Calculated properties

- CoAuSi2 (space group Pmn21), (100) surface, 7.0 Å film: PET-OMat-S (machine-learned potential) γ_surf 1.16 J m-2
- (112̄0) Li₄MgHg₂Ge surface (space group R3m, no. 160), film 4.6 angstroms in thickness: vdW-DF (remark: doubtful: it includes the strain energy of another functional's geometry) γ_surf 0.72 J m-2
- (112̄0) ordered Cs₀.₅Rb₀.₅H surface (space group R3̄m, no. 166), film 6.6 angstroms in thickness: PBE+D3(BJ) γ_surf 0.35 J m-2
- (100) ordered RuGe₀.₅Si₀.₅ surface (space group P2₁, no. 4), film 4.8 angstroms in thickness: DFT-PBEsol γ_surf 1.97 J m-2
- (001) RuCoAl₂ surface (space group P2₁, no. 4), film 4.7 angstroms in thickness: DFT (LDA) γ_surf 2.21 J m-2
- (100) ordered InAs₀.₆Sb₀.₄ surface (space group I4̄m2, no. 119), film 6.7 angstroms in thickness: DFT-PBEsol γ_surf 0.52 J m-2
- LiCl (space group P63mc), (11-20) surface, 13.7 Å film: DFT-PBEsol (remark: doubtful: it includes the strain energy of another functional's geometry) γ_surf 0.23 J m-2
- (101̄0) wurtzite MgTe surface, film 12.0 angstroms in thickness: PW91 (remark: doubtful: it includes the strain energy of another functional's geometry) γ_surf 0.29 J m-2
- CoNiGe2 (space group Pmn21), (100) surface, 6.8 Å film: BLYP (remark: doubtful: it includes the strain energy of another functional's geometry) γ_surf 1.06 J m-2
- (111) CaF2-type NiSi₂ surface, film 18.7 angstroms in thickness: DFT-PBE (remark: doubtful: it includes the strain energy of another functional's geometry) γ_surf 1.01 J m-2
- (100) YSc₂In₂N₅ surface (space group C2/m, no. 12), film 9.5 angstroms in thickness: DFT-PBEsol (remark: doubtful: it includes the strain energy of another functional's geometry) γ_surf 2.19 J m-2
- (112̄0) Cs₂PtCl₃I₃ surface (space group R3m, no. 160), film 8.0 angstroms in thickness: DFT-PBEsol (remark: doubtful: it includes the strain energy of another functional's geometry) γ_surf 0.10 J m-2
- (100) epsilon-Ti₂N surface (space group P4₂/mnm, no. 136), film 7.4 angstroms in thickness: PET-OMAD-S (machine-learned potential) γ_surf 2.50 J m-2
- (112̄0) anti-CdCl2-type Cs₂O surface (space group R3̄m, no. 166), film 6.2 angstroms in thickness: SevenNet-l3i5 (machine-learned potential) γ_surf 0.25 J m-2
- (112̄0) Hf₂PtNiGe₂ surface (space group R3m, no. 160), film 8.4 angstroms in thickness: DFT-PBEsol γ_surf 2.23 J m-2
- (112̄0) hexagonal Y₂O₃ surface (space group P3̄m1, no. 164), film 7.3 angstroms in thickness: DFT-PBEsol (remark: doubtful: it includes the strain energy of another functional's geometry) γ_surf 1.49 J m-2 [measured: Y2O3 (cubic, Ia-3): mean surface energy 1.66 J/m² (surface enthalpy)]